crystal & symmetry & system & functional & remark & ²⁷Al quadrupolar coupling constant [MHz] & spin density integrated over the atom's Voronoi cell [electrons] \\
\hline
wurtzite AlN & P63mc & interstitial N, charge +1, spin 1, about Cs symmetry, nucleus: Al with 4 N at 1.90 to 1.91 Å, 2.77 Å from the atom with the most spin & r²SCAN on HSE06 geometries & - & 1.10 & 0.002 \\
corundum (alumina) & - & oxygen-site nitrogen adjacent to aluminum-site carbon (NO–CAl), charge +1, spin 1/2, about C1 symmetry, nucleus: Al with 5 O at 1.76 to 2.06 Å and 1 N at 2.13 Å, 2.13 Å from the atom with the most spin & PBEsol on HSE06 geometries & this charge is never the stable one & -6.09 & -0.002 \\